Calculated properties

HSE06 on r2SCAN geometries predicts that an O atom (bonded to 2 In, 1 Ga and 1 Zn; 3.42 Å from the defect) at interstitial H (charge +1; as a hydroxyl; nearest metals Ga at 2.3 Å, In at 2.6 Å, Ga at 2.6 Å, Zn at 2.7 Å and Ga at 2.9 Å) in amorphous InGaZnO4 (remark: such values missed their lab check; a learned potential made the glass) has an oxygen-17 quadrupolar coupling C_Q of 2.18 MHz.